[SevenNet-0 (machine-learned potential)] monoclinic ordered NbAs₀.₅P₀.₅ (Cm, no. 8): volume = 17.1 Å³ per atom
[BLYP] tetragonal CsKSn₂I₆ (P4/mmm, no. 123), 1 + 1 superlattice: volume = 53.8 Å³ per atom